First-principles data

| crystal | case | theory | remark | result |
|---|---|---|---|---|
| reaction OH* → H* + O* on Si-terminated IrSi(011) (axes b < a < c) precovered with 15.3 Si per nm² | 1.57 nm² cell | harmonic transition-state theory on rev-vdW-DF2 | this method missed its lab check on clean surfaces' barriers; the surface itself rearranges; the barrier may be too high, as the path starts above the reactants' lowest state; the layer is metastable | lg(k_rev/s⁻¹) at 300 °C, site-normalised, unit coverages -1.0 |
| the reaction Si2H6* → SiH3SiH2* + H* on Si-terminated CoSi2(111) precovered with 2.7 Me-amd per nm² | 1.49 nm² cell, Me-amd: N,N'-dimethylacetamidinate | harmonic transition-state theory on optB88-vdW//rev-vdW-DF2 | the same calculation in rev-vdW-DF2 missed its lab check on clean surfaces' barriers; the layer rearranges into a lower form than its reference; the layer rearranges into a higher form than its reference, and a lower one may exist; the layer has a lower arrangement that the search missed | lg(k_rev/s⁻¹) at 300 °C, site-normalised, unit coverages 4.2 |
| splitting of COH* into OH* + C* on Si-terminated HfSi(210) (b < c < a axis setting) | - | harmonic transition-state theory on r2SCAN+rVV10//rev-vdW-DF2 | the same calculation in rev-vdW-DF2 missed its lab check on barriers; the surface itself rearranges | lg(k_rev/s⁻¹) at 300 °C, site-normalised, unit coverages -2.7 |
| the reaction WF6* + Si(CH3)3* → WF5* + SiF(CH3)3* on W(110) | - | harmonic transition-state theory on r2SCAN+rVV10//rev-vdW-DF2 | the same calculation in rev-vdW-DF2 missed its lab check on barriers; the path may rise further; a lower path, on which other bonds change too, may exist; only an estimate, as no saddle converged; further bonds break past the saddle | lg(k_rev/s⁻¹) at 300 °C, site-normalised, unit coverages -5.9 |
| dissociation of adsorbed N₂H₄ into 2 adsorbed NH₂ on Mo(321) at a F precoverage of 10.8 nm⁻² | 1.11 nm² cell | harmonic transition-state theory on optB88-vdW//rev-vdW-DF2 | the same calculation in rev-vdW-DF2 missed its lab check on clean surfaces' barriers | lg(k_rev/s⁻¹) at 300 °C, site-normalised, unit coverages -9.7 |
| reaction Ir(C2H4)2(Cp)* + H* → Ir(C2H4)2* + CpH* on Ir(100) | - | harmonic transition-state theory on optB88-vdW//rev-vdW-DF2 | the same calculation in rev-vdW-DF2 missed its lab check on barriers; a bond is so stretched that an adsorbate may be little more than its pieces; only an estimate, as no saddle converged | lg(k_rev/s⁻¹) at 300 °C, site-normalised, unit coverages -19.3 |
| reaction AlH(CH3)2* → Al(CH3)2* + H* on Al-terminated RuAl(100) precovered with 1.9 dmbd per nm² | 1.61 nm² cell, dmbd: 2,3-dimethylbutadiene | harmonic transition-state theory on RPBE//rev-vdW-DF2 | the program warned about an electronic state | lg(k_rev/s⁻¹) at 300 °C, site-normalised, unit coverages 7.3 |
| reaction Al(EtCp)I2* → Al(EtCp)I* + I* on Al/Co-terminated CoAl(110) | - | harmonic transition-state theory on rev-vdW-DF2 | this method missed its lab check on barriers; an adsorbate's ring lies on the surface, and has nearly left its metal; the barrier may be far too high, as the path may not begin at the reactant's lowest pose | lg(k_rev/s⁻¹) at 300 °C, site-normalised, unit coverages 6.3 |
| the reaction Co(EtCp)* → Co(cyclo[C(CHCH3)CHCHCHCH])* + H* on Co(0001) | - | harmonic transition-state theory on optB88-vdW//rev-vdW-DF2 | the same calculation in rev-vdW-DF2 missed its lab check on barriers; an adsorbate's ring lies on the surface, and has nearly left its metal; the barrier may be too low, as DFT didn't follow the whole path | lg(k_rev/s⁻¹) at 300 °C, site-normalised, unit coverages 6.3 |
| reaction Ru(Cp)* + O* → Ru(cyclo[CCHCHCHCH])* + OH* on Ru(0001) | - | harmonic transition-state theory on optB88-vdW//rev-vdW-DF2 | the same calculation in rev-vdW-DF2 missed its lab check on barriers; an adsorbate's ring lies on the surface, and has nearly left its metal | lg(k_rev/s⁻¹) at 300 °C, site-normalised, unit coverages 2.9 |
| Me-amd loss from adsorbed Al(Me-amd)Cl₂ on Al-terminated NiAl(100), giving adsorbed AlCl₂ and adsorbed Me-amd | Me-amd: N,N'-dimethylacetamidinate | harmonic transition-state theory on r2SCAN+rVV10//rev-vdW-DF2 | the same calculation in rev-vdW-DF2 missed its lab check on barriers; a lower minimum than the products' lies just after the saddle | lg(k_rev/s⁻¹) at 300 °C, site-normalised, unit coverages 10.2 |
| surface reaction SiCl₃* → SiCl₂* + Cl* on CsCl-type RuSi (110), Ru/Si-terminated, carrying 14.4 Si per nm² beforehand | 0.97 nm² cell | harmonic transition-state theory on rev-vdW-DF2 | this method missed its lab check on clean surfaces' barriers; the surface itself rearranges | lg(k_rev/s⁻¹) at 300 °C, site-normalised, unit coverages 7.0 |
| reaction ScBr3* + Si* → ScBr2* + SiBr* on Sc/Si-terminated ScSi(010) (axes c < a < b) | - | harmonic transition-state theory on optB88-vdW//rev-vdW-DF2 | the same calculation in rev-vdW-DF2 missed its lab check on barriers; an adsorbate has partly split | lg(k_rev/s⁻¹) at 300 °C, site-normalised, unit coverages 11.4 |
| reaction TaHCp2(NH)* → TaHCp2* + NH* on N-terminated ε-TaN(10-11) | - | harmonic transition-state theory on r2SCAN+rVV10//rev-vdW-DF2 | the same calculation in rev-vdW-DF2 missed its lab check on barriers; an adsorbate's ring lies on the surface, and has nearly left its metal | lg(k_rev/s⁻¹) at 300 °C, site-normalised, unit coverages 1.0 |
| reaction Rh(C2H4)2(Cp)* → Rh(cyclo[CCHCHCHCH])(C2H4)2* + H* on Al/Rh-terminated RhAl(110) | - | harmonic transition-state theory on optB88-vdW//rev-vdW-DF2 | the same calculation in rev-vdW-DF2 missed its lab check on barriers; an adsorbate's ring lies on the surface, and has nearly left its metal | lg(k_rev/s⁻¹) at 300 °C, site-normalised, unit coverages -0.7 |
| reaction CO* → C* + O* on Co/Si-terminated CoSi(100) precovered with 3.4 CO per nm² | 1.17 nm² cell | harmonic transition-state theory on r2SCAN+rVV10//rev-vdW-DF2 | the same calculation in rev-vdW-DF2 missed its lab check on clean surfaces' barriers; the surface itself rearranges; the energy of spin polarization is rev-vdW-DF2's; the slab's lower magnetic state isn't used | lg(k_rev/s⁻¹) at 300 °C, site-normalised, unit coverages 1.6 |
| AlH(CH₃)₂(ad) → Al(CH₃)₂(ad) + H(ad) on Al/Sc-terminated Al₃Sc(111) precovered with 8.6 × 10¹⁴ Br atoms/cm² | 1.16 nm² cell | harmonic transition-state theory on r2SCAN+rVV10//rev-vdW-DF2 | the same calculation in rev-vdW-DF2 missed its lab check on clean surfaces' barriers; the layer rearranges into a higher form than its reference, and a lower one may exist; an adsorbed state may be short-lived; the saddle has no imaginary mode on a rigid slab | lg(k_rev/s⁻¹) at 300 °C, site-normalised, unit coverages 7.2 |
| decomposition of surface-bound SiH₂Cl₂ to surface-bound SiH₂Cl and Cl on Si-terminated Mo₃Si(110) bearing an Cl precoverage of 8.9 per nm² | 1.35 nm² cell | harmonic transition-state theory on r2SCAN+rVV10//rev-vdW-DF2 | the same calculation in rev-vdW-DF2 missed its lab check on clean surfaces' barriers; the layer rearranges into a higher form than its reference, and a lower one may exist; DFT didn't follow the whole path | lg(k_rev/s⁻¹) at 300 °C, site-normalised, unit coverages 3.2; log10 of the reactive sticking probability at 300 °C, assuming no blocking by the layer -29.7 |
| reaction Ni(dmap)* → Ni* + dmap* on Ni/Si-terminated NiSi(111) precovered with 10.4 O per nm² | 1.16 nm² cell, dmap: 1-dimethylamino-2-propoxide | harmonic transition-state theory on RPBE//rev-vdW-DF2 | the surface itself rearranges; the layer rearranges into a lower form than its reference; an adsorbed atom has sunk below the surface; the layer has a lower arrangement that the search missed; the search may have missed a lower arrangement of the layer; may include a further rebuilding of the surface; only an estimate, as no saddle converged; may be too fast, as any rise to the separated fragments isn't counted | lg(k_rev/s⁻¹) at 300 °C, site-normalised, unit coverages 6.4 |
| reaction Rh(MeCp)(chd)* → Rh(cyclo[CH2CHCHCHCHCH])(MeCp)* + H* on Rh(111) | chd: 1,3-cyclohexadiene | harmonic transition-state theory on optB88-vdW//rev-vdW-DF2 | the same calculation in rev-vdW-DF2 missed its lab check on barriers; an adsorbate's ring lies on the surface, and has nearly left its metal | lg(k_rev/s⁻¹) at 300 °C, site-normalised, unit coverages -11.9 |
| the reaction Pt(CH3)2(cod)* → Pt(cyclo[CH2CH2CHCHCH2CHCHCH])(CH3)2* + H* on Pt(111) | cod: 1,5-cyclooctadiene | harmonic transition-state theory on r2SCAN+rVV10//rev-vdW-DF2 | the same calculation in rev-vdW-DF2 missed its lab check on barriers; an adsorbate's ring lies on the surface, and has nearly left its metal; it probably has a faster way to split | lg(k_rev/s⁻¹) at 300 °C, site-normalised, unit coverages 3.0 |
| reaction cyclo[CCCHCHCHCH]* → cyclo[CCCCHCHCH]* + H* on Si-terminated tetragonal WSi2(112) precovered with 14.5 Si per nm² | 1.24 nm² cell | harmonic transition-state theory on r2SCAN+rVV10//rev-vdW-DF2 | the same calculation in rev-vdW-DF2 missed its lab check on clean surfaces' barriers; the surface itself rearranges; the layer rearranges into a lower form than its reference; the barrier may be far too high, as the path may not begin at the reactant's lowest pose; the search may have missed a lower arrangement of the layer | lg(k_rev/s⁻¹) at 300 °C, site-normalised, unit coverages -5.9 |
| the reaction SiH3CH3* → SiH2CH3* + H* on Si-terminated NiSi2(111) precovered with 5.2 CH2CHCH2 per nm² | 1.15 nm² cell | harmonic transition-state theory on RPBE//rev-vdW-DF2 | the surface itself rearranges; the layer has a lower arrangement that the search missed; the search may have missed a lower arrangement of the layer | lg(k_rev/s⁻¹) at 300 °C, site-normalised, unit coverages -1.1 |
| H transfer from adsorbed SiH₂I₂ to the Si/Ti-terminated C54-TiSi₂(131) surface (unit cell with a < b < c) to give SiHI₂* and H* | - | harmonic transition-state theory on optB88-vdW//rev-vdW-DF2 | the same calculation in rev-vdW-DF2 missed its lab check on barriers; it probably has a faster way to split | lg(k_rev/s⁻¹) at 300 °C, site-normalised, unit coverages 5.6; base-10 logarithm of the reactive sticking coefficient at 300 °C 0.0 |